Simulation summary

zinc orthosilicate-III [Pnma] by G0W0@r²SCAN, with spin-orbit coupling where it matters, at 300 K => hole DOS effective mass (G0W0) 2.34 m₀
orthorhombic Al2O5Pb2 [Pbcn], start: r²SCAN, carriers: holes by G0W0@r²SCAN, with spin-orbit coupling where it matters, at 300 K => hole DOS effective mass (G0W0) 4.47 m₀
orthorhombic PbNb2O6 (lead niobate) [Pbcn], start: r²SCAN, carriers: holes by G0W0@r²SCAN, with spin-orbit coupling where it matters, at 300 K => hole DOS effective mass (G0W0) 2.20 m₀
hexagonal O12Ra4SnTi2Zr [P63mc] by G0W0@r²SCAN, with spin-orbit coupling where it matters, at 300 K => hole DOS effective mass (G0W0) 3.87 m₀
RuOsP8 [P-31c], start: r²SCAN, carriers: holes by G0W0@r²SCAN, with spin-orbit coupling where it matters, at 300 K => hole DOS effective mass (G0W0) 3.14 m₀
orthorhombic SiC (carborundum) [Pbca] by G0W0@r²SCAN, with spin-orbit coupling where it matters, at 300 K => hole DOS effective mass (G0W0) 0.90 m₀
cubic PRuTa [F-43m] by G0W0@r²SCAN, with spin-orbit coupling where it matters, at 300 K => hole DOS effective mass (G0W0) 1.89 m₀
tetragonal HfZrO4 (hafnium zirconate) [P-4m2] by G0W0@r²SCAN, with spin-orbit coupling where it matters, at 300 K => hole DOS effective mass (G0W0) 8.17 m₀